Simulation summary

the W-Mo compound WMo5 in Cmmm was studied in r²SCAN, where its average W Bader charge equals -0.14 e and its average Mo Bader charge equals 0.03 e.

strontium uranium zirconium oxide (Sr2UZrO6) in P2_1/c was studied in r2SCAN+U, where its average Sr Bader charge equals 1.61 e, its average U Bader charge equals 2.52 e, its average Zr Bader charge equals 2.65 e and its average O Bader charge equals -1.40 e.

the La-Au-Ga compound La2Au6Ga3 in R-3c was studied in r²SCAN, where its average La Bader charge equals 1.71 e, its average Au Bader charge equals -0.79 e and its average Ga Bader charge equals 0.44 e.

FeB-type HfSi in Pnma was studied in r²SCAN, where its average Hf Bader charge equals 1.37 e and its average Si Bader charge equals -1.37 e.

the Ni-Pt-Ga compound Ni4Pt2Ga in P1 was studied in r²SCAN, where its average Ni Bader charge equals 0.13 e, its average Pt Bader charge equals -0.59 e and its average Ga Bader charge equals 0.65 e.

yttrium indium oxide (Y3InO6) in Cmc2_1 was studied in r²SCAN, where its average Y Bader charge equals 2.23 e, its average In Bader charge equals 1.78 e and its average O Bader charge equals -1.41 e.

Within r²SCAN, Zr3Ir4 in R-3 is found to have an average Zr Bader charge of 1.78 e and an average Ir Bader charge of -1.33 e.

Within r²SCAN, the Hf-Ga compound HfGa2 in I4_1/amd is found to have an average Hf Bader charge of 1.25 e and an average Ga Bader charge of -0.63 e.

Within r²SCAN, the Ba-Ni-Pd-Sn compound Ba2NiPd3Sn4 in P-4m2 is found to have an average Ba Bader charge of 1.28 e, an average Ni Bader charge of -0.39 e, an average Pd Bader charge of -0.85 e and an average Sn Bader charge of 0.10 e.

the Nb-Mn-Ni compound NbMn4Ni15 in P4/mmm was studied in r²SCAN, where its average Nb Bader charge equals 1.27 e, its average Mn Bader charge equals 0.68 e and its average Ni Bader charge equals -0.27 e.

the V-Pd-Pt compound VPdPt2 in P4/mmm was studied in r²SCAN, where its average V Bader charge equals 1.37 e, its average Pd Bader charge equals -0.20 e and its average Pt Bader charge equals -0.59 e.

Sc4MnPt5 in P4/mmm was studied in r²SCAN, where its average Sc Bader charge equals 1.68 e, its average Mn Bader charge equals 0.97 e and its average Pt Bader charge equals -1.54 e.

Within r²SCAN, the Hf-Mn-Pt compound HfMnPt2 in P4/mmm is found to have an average Hf Bader charge of 1.85 e, an average Mn Bader charge of 0.71 e and an average Pt Bader charge of -1.28 e.

C13H11N3O2S in P-1 was studied in r2SCAN+rVV10, where its average C Bader charge equals 0.03 e, its average H Bader charge equals 0.07 e, its average O Bader charge equals -1.36 e, its average N Bader charge equals -0.54 e and its average S Bader charge equals 3.09 e.

bismuth manganese selenide (Bi4MnSe7) in C2/m was studied in r2SCAN+rVV10, where its average Bi Bader charge equals 1.15 e, its average Mn Bader charge equals 1.18 e and its average Se Bader charge equals -0.83 e.

silver iridium bromide (AgIrBr4) in C2/m was studied in r2SCAN+rVV10, where its average Ag Bader charge equals 0.50 e, its average Ir Bader charge equals 0.68 e and its average Br Bader charge equals -0.30 e.